DFT results

When GaAs (F-43m) is measured, the band gap is 1.4 eV (cubic, 298 K). Within PBE0@PBE, zinc-blende GaAs (space group F-43m) is found to have a theoretical energy gap of 1.51 eV.

A two-dimensional crystal of CdGeSe2 was studied in GLLB-SC, where its theoretical energy gap equals 0.73 eV.

ZrNbN2 (space group P-6m2) (-1% biaxial strain in the (0001) plane) was studied in GGA-PBEsol, where its theoretical energy gap equals 0.00 eV.

CrWNb2N4 (space group Amm2) was studied in optB88-vdW, where its theoretical energy gap equals 0.00 eV.

Cu3KO2 (space group R-3m) (lattice parameters set to AgCu3O2 values) was studied in HSE, where its theoretical energy gap equals 3.60 eV.

SnSi3O8 (space group C2) was studied in RPBE, where its theoretical energy gap equals 3.59 eV.

CaMnN2 (space group P63/mmc) (spins ferromagnetic) was studied in rSCAN, where its theoretical energy gap equals 0.28 eV.

B4NP3 (space group Pmm2) was studied in B3LYP, where its theoretical energy gap equals 2.37 eV.

ordered Sn0.125Ge0.875O (space group Cm) was studied in PBE0@PBE, where its theoretical energy gap equals 2.59 eV.

In the lab, ZrN (phase not stated) shows a band gap of 0 eV (metallic, no gap). ZrN (space group P63/mmc) was studied in LAK, where its theoretical energy gap equals 0.00 eV.

Within GGA-PBEsol, AlVScC (space group P-6m2) (-2% uniaxial deformation along [11-20]) is found to have a theoretical energy gap of 0.00 eV.

Within HSE03, a two-dimensional crystal of YSnSbTe4 is found to have a theoretical energy gap of 0.81 eV.

Within r2SCAN+D4, HAsTe3 (space group R-3) (at 1 GPa) is found to have a theoretical energy gap of 0.00 eV.

InGa3Al2N6 (space group P3m1) (-0.75% biaxial strain in the (0001) plane) was studied in GGA-PBEsol, where its theoretical energy gap equals 0.99 eV.

NaAuS2 (space group I41/amd) was studied in GGA-PBEsol, where its theoretical energy gap equals 0.00 eV.

Within r²SCAN, NbSn2ScO6 (space group P4/mmm) is found to have a theoretical energy gap of 1.42 eV.

A sheet of SnV2S6 (on the lattice of SnPt2S6) was studied in GGA-PBEsol, where its theoretical energy gap equals 0.00 eV.

When unstrained HfO2 (phase not stated) is measured, the band gap is 6.07 eV. HfO2 (space group P42/nmc) (+0.5% uniaxial strain along [001]) was studied in GLLB-SC, where its theoretical energy gap equals 7.83 eV.

Within GGA-PBE, Cd2AsI (space group P-6m2) (at 0.5 GPa) is found to have a theoretical energy gap of 0.00 eV.

In experiments on Ta2O5 (phase not stated), the band gap is 4.0 eV (n-type). ditantalum pentoxide (space group Cm) was studied in HSE06@PBE, where its theoretical energy gap equals 4.99 eV.

SnHf3O8 (space group P-4m2) was studied in GW (G0W0 from PBE), where its theoretical energy gap equals 4.00 eV.

Within GGA-PBEsol, ordered Cd0.5Zn0.5S (space group Cm) (sheared by +5.4% between the [100] and [010] axes) is found to have a theoretical energy gap of 1.36 eV.

Within HSE, trigermanium tetranitride (space group P31c) is found to have a theoretical energy gap of 3.79 eV.

PtPdTe2 (space group Pmmm) (+1.5% uniaxial deformation along [001]) was studied in GGA-PBE, where its theoretical energy gap equals 0.00 eV.